Computed values

At the harmonic transition-state theory on optB88-vdW//rev-vdW-DF2 level, SiH(CH3)3* → Si(CH3)3* + H* on Ru(0001) already carrying 5.9 × 10¹⁴ Cl adatoms/cm² (1.02 nm² cell) (remark: the same calculation in rev-vdW-DF2 missed its lab check on clean surfaces' barriers; any barrier to entering the layer is left out; may be too fast, as any rise to the separated fragments isn't counted) shows a log10(reaction probability per collision from the gas) at 300 °C, site blocking by the layer ignored of -0.8.

At the harmonic transition-state theory on r2SCAN+rVV10//rev-vdW-DF2 level, the reaction Ir(cod)(Cp)* → Ir(cyclo[CCH2CH2CHCHCH2CH2CH])(Cp)* + H* on Ir(211) precovered with 5.5 H per nm² (1.82 nm² cell, cod: 1,5-cyclooctadiene) (remark: the same calculation in rev-vdW-DF2 missed its lab check on clean surfaces' barriers; the barrier may be far too high, as the path may not begin at the reactant's lowest pose; may be too fast, as any rise to the separated fragments isn't counted) shows a log10(reaction probability per collision from the gas) at 300 °C, site blocking by the layer ignored of 0.0.

According to harmonic transition-state theory on r2SCAN+rVV10//rev-vdW-DF2, the reaction Rh(acac)(cod)* → Rh(cyclo[CCH2CH2CHCHCH2CH2CH])(acac)* + H* on Rh(211) precovered with 7.9 O per nm² (1.78 nm² cell, acac: acetylacetonate, cod: 1,5-cyclooctadiene) (remark: the same calculation in rev-vdW-DF2 missed its lab check on clean surfaces' barriers; the surface itself rearranges; any barrier to entering the layer is left out; the slab's lower magnetic state isn't used; may be too fast, as any rise to the separated fragments isn't counted) has a log10(reaction probability per collision from the gas) at 300 °C, site blocking by the layer ignored of 0.0.

At the harmonic transition-state theory on optB88-vdW//rev-vdW-DF2 level, the reaction ScCp3* → Sc(cyclo[CCHCHCHCH])Cp2* + H* on Al/Sc-terminated Al3Sc(111) precovered with 15.3 Al per nm² (2.03 nm² cell) (remark: the same calculation in rev-vdW-DF2 missed its lab check on clean surfaces' barriers; the barrier may be too high, as the path starts above the reactants' lowest state; the surface itself rearranges; a lower path, on which other bonds change too, may exist; the barrier may be too low, as DFT didn't follow the whole path; may be too fast, as any rise to the separated fragments isn't counted) shows a log₁₀ of the surface reaction probability per collision from the gas phase at 300 °C of -1.1.

At the harmonic transition-state theory on optB88-vdW//rev-vdW-DF2 level, the reaction Co(EtCp)2* → Co(EtCp)* + (EtCp)* on Si-terminated CoSi2(111) precovered with 4.7 I per nm² (1.49 nm² cell) (remark: the same calculation in rev-vdW-DF2 missed its lab check on clean surfaces' barriers; DFT didn't follow the whole path; may be too fast, as any rise to the separated fragments isn't counted) shows a log10(reaction probability per collision from the gas) at 300 °C, site blocking by the layer ignored of -11.0.

At the harmonic transition-state theory on RPBE//rev-vdW-DF2 level, the surface reaction CH3OH* → CH3* + OH* on Mo(110) precovered with 2.3 (Cp)/nm² (1.75 nm² cell) (remark: any barrier to entering the layer is left out) shows a log10(reaction probability per collision from the gas) at 300 °C, site blocking by the layer ignored of -11.5.

According to harmonic transition-state theory on optB88-vdW//rev-vdW-DF2, the reaction Ru(C6H6)(chd)* → Ru(cyclo[CCHCHCHCHCH])(chd)* + H* on Al-terminated RuAl(100) precovered with 1.9 CH3CH(CH2)CH3 per nm² (1.61 nm² cell, chd: 1,3-cyclohexadiene) (remark: the same calculation in rev-vdW-DF2 missed its lab check on clean surfaces' barriers; the barrier may be too low, as DFT didn't follow the whole path; any barrier to entering the layer is left out; may be too fast, as any rise to the separated fragments isn't counted) has a log10(reaction probability per collision from the gas) at 300 °C, site blocking by the layer ignored of -0.5.

At the harmonic transition-state theory on RPBE//rev-vdW-DF2 level, the reaction C2H2* → CHC* + H* on Ru/Si-terminated CsCl-type RuSi(110) precovered with 14.4 Si per nm² (0.97 nm² cell) (remark: the barrier may be too high, as the path starts above the reactants' lowest state; the surface itself rearranges; the barrier may be too low, as DFT didn't follow the whole path) shows a log₁₀ of the surface reaction probability per collision from the gas phase at 300 °C of -5.7.

At the harmonic transition-state theory on r2SCAN+rVV10//rev-vdW-DF2 level, the reaction Cu(iPr-amd)* → Cu* + iPr-amd* on Al-terminated θ-CuAl2(001) precovered with 5.5 C2H5 per nm² (1.83 nm² cell, iPr-amd: N,N'-diisopropylacetamidinate) (remark: the same calculation in rev-vdW-DF2 missed its lab check on clean surfaces' barriers; the surface itself rearranges; the layer rearranges into a higher form than its reference, and a lower one may exist; may be too fast, as any rise to the separated fragments isn't counted) shows a log10(reaction probability per collision from the gas) at 300 °C, site blocking by the layer ignored of 0.0.

At the harmonic transition-state theory on optB88-vdW//rev-vdW-DF2 level, N loss from HCN* to give CH* and N* on the Si-terminated (10-12) facet of NbSi2 already carrying 3.9 Cl adatoms per nm² (1.53 nm² cell) (remark: the same calculation in rev-vdW-DF2 missed its lab check on clean surfaces' barriers; the barrier may be far too high, as the path may not begin at the reactant's lowest pose; any barrier to entering the layer is left out) shows a log10(reaction probability per collision from the gas) at 300 °C, site blocking by the layer ignored of 0.0.

At the harmonic transition-state theory on RPBE//rev-vdW-DF2 level, the reaction Ni(PF3)4* → Ni(PF3)3* + PF3* on Al/Ni-terminated NiAl(110) precovered with 12.2 Al per nm² (1.64 nm² cell) (remark: may be too fast, as any rise to the separated fragments isn't counted) shows a log₁₀ of the surface reaction probability per collision from the gas phase at 300 °C of -20.2.

According to harmonic transition-state theory on RPBE//rev-vdW-DF2, cleavage of SiHCl3* into SiCl3* + H* on a δ-Ni2Si(100) slab (cell axes b < a < c) terminated by Ni and pre-covered by 5.7 Cl per nm² (1.05 nm² cell) (remark: may be too fast, as any rise to the separated fragments isn't counted) has a log10(reaction probability per collision from the gas) at 300 °C, site blocking by the layer ignored of -9.9.

According to harmonic transition-state theory on rev-vdW-DF2, the reaction SiH3CH3* → CH3* + SiH3* on Si-terminated PtSi(011) (axes b < a < c) precovered with 4.4 PF3 per nm² (1.58 nm² cell) (remark: this method missed its lab check on clean surfaces' barriers; counts from the reactant's rearranged layer; the search may have missed a lower arrangement of the layer) has a log10(reaction probability per collision from the gas) at 300 °C, site blocking by the layer ignored of -12.6.

At the harmonic transition-state theory on RPBE//rev-vdW-DF2 level, the reaction Ti(CH3)Cl3* → Ti(CH3)Cl2* + Cl* on Si-terminated C54-TiSi2(111) precovered with 17.6 Ti per nm² (1.36 nm² cell) (remark: the program warned about an electronic state; may be too fast, as any rise to the separated fragments isn't counted) shows a log₁₀ of the surface reaction probability per collision from the gas phase at 300 °C of 0.0.

At the harmonic transition-state theory on r2SCAN+rVV10//rev-vdW-DF2 level, the reaction TaCl5* → TaCl4* + Cl* on Al-terminated Al3Ta(110) precovered with 4.3 I per nm² (1.4 nm² cell) (remark: the same calculation in rev-vdW-DF2 missed its lab check on clean surfaces' barriers; any barrier to entering the layer is left out) shows a log10(reaction probability per collision from the gas) at 300 °C, site blocking by the layer ignored of -3.1.

According to harmonic transition-state theory on r2SCAN+rVV10//rev-vdW-DF2, the reaction Co(acac)3* → Co(CH3C(O)CHC(CH2)O)(acac)2* + H* on Co/Si-terminated CoSi(100) precovered with 3.8 I per nm² (1.56 nm² cell, acac: acetylacetonate) (remark: the same calculation in rev-vdW-DF2 missed its lab check on clean surfaces' barriers; the search may have missed a lower arrangement of the layer; any barrier to entering the layer is left out; the slab's lower magnetic state isn't used; may be too fast, as any rise to the separated fragments isn't counted) has a log10(reaction probability per collision from the gas) at 300 °C, site blocking by the layer ignored of -4.3.